formula; space group; case; theory; remark; result
ordered W0.5Mo0.5GeSi (0 1 0); Cmmm; 12.1 Å thick film; GGA-PBE; -; surface energy 1.66 J m⁻²
Ga3Al3As2P4; Cm; -; AM05; doubtful: it includes the strain energy of another functional's geometry; E_form -0.43 eV/atom
HfZr2Se6; P-31m; -; PBE+D3(BJ); -; "length of lattice vector a 6.455 Å; length of lattice vector c 6.043 Å; ρ 6.357 g cm⁻³; mean nearest-neighbour (NN) spacing 2.671 Å; average layer-to-layer distance 6.043 Å"
CoNiAl2; P4/mmm; neutral H interstitial, 32-atom cell, from the pure elements; GGA-PBE; -; defect formation energy 0.74 eV